formula  symmetry  system  functional  result
Pd₆Ca₂Sb(100) slab  C2/m  9.5 Å thick film  r²SCAN  vacuum work function 3.82 eV
Zn₈Ir₄Ca  I4/mmm  -  PBEsol  DOS within ~0.4 eV of E_F 0.394 states/eV per atom; Hill shear modulus 62.86 GPa; isotropic Young's modulus in the Voigt–Reuss–Hill (VRH) scheme 163.4 GPa; single-crystal elastic constant C11 250.0 GPa; single-crystal elastic constant C12 40.11 GPa; single-crystal elastic constant C13 94.24 GPa